DFT results

Si, H–Sn complex (H_i–Sn_Si), charge +1, Cs symmetry, atom: the defect's H, with 1 Si and 1 Sn as neighbours by DFT-r2SCAN -> bond angle Si-H-Sn 151 degrees